Simulation summary

BaYCu2Ge2 (space group P-3m1); PET-OMat-S (machine-learned potential); elastic constant C44: 28.35 GPa; Poisson's ratio (Hill average): 0.268; longitudinal speed of sound in a polycrystal: 4.172 km/s; transverse speed of sound in a polycrystal: 2.350 km/s; elastic Debye temperature: 275.8 K
NbZrRuN2 (space group R3m, no. 160); PET-OMat-S (machine-learned potential); elastic constant C44: 59.09 GPa; Poisson's ratio (Hill average): 0.360; longitudinal speed of sound in a polycrystal: 6.379 km/s; transverse speed of sound in a polycrystal: 2.980 km/s; elastic Debye temperature: 429.1 K
MoTaV4Zr2Ge4 (space group I4mm, no. 107), same cell size and shape as Zr2Ti4TaMoGe4; PET-OMAD-S (machine-learned potential); elastic constant C44: 66.47 GPa; Poisson's ratio (Hill average): 0.361; longitudinal speed of sound in a polycrystal: 4.819 km/s; transverse speed of sound in a polycrystal: 2.245 km/s; elastic Debye temperature: 295.9 K
FeSc2Mg (space group P4/mmm, no. 123); MACE-MPA-0 (machine-learned potential); elastic constant C44: 44.83 GPa; Poisson's ratio (Hill average): 0.264; longitudinal speed of sound in a polycrystal: 5.525 km/s; transverse speed of sound in a polycrystal: 3.131 km/s; elastic Debye temperature: 385.5 K
ZnPr2Si (space group P4/mmm, no. 123); SevenNet-0 (machine-learned potential); elastic constant C44: 23.08 GPa; Poisson's ratio (Hill average): 0.362; longitudinal speed of sound in a polycrystal: 3.454 km/s; transverse speed of sound in a polycrystal: 1.605 km/s; elastic Debye temperature: 184.1 K
In2Ga2PSb3 (space group P-4m2), on the lattice of In2Al2PSb3; r2SCAN; elastic constant C44: 37.61 GPa; Poisson's ratio (Hill average): 0.254; longitudinal speed of sound in a polycrystal: 4.123 km/s; transverse speed of sound in a polycrystal: 2.368 km/s; elastic Debye temperature: 252.4 K
GaRu3Ge2 (space group P6/mmm, no. 191); PBEsol; elastic constant C44: 81.75 GPa; Poisson's ratio (Hill average): 0.375; longitudinal speed of sound in a polycrystal: 5.360 km/s; transverse speed of sound in a polycrystal: 2.398 km/s; elastic Debye temperature: 317.1 K
PrPtPdIn (space group P63mc); MACE-MPA-0 (machine-learned potential); elastic constant C44: 32.10 GPa; Poisson's ratio (Hill average): 0.329; longitudinal speed of sound in a polycrystal: 3.611 km/s; transverse speed of sound in a polycrystal: 1.825 km/s; elastic Debye temperature: 217.5 K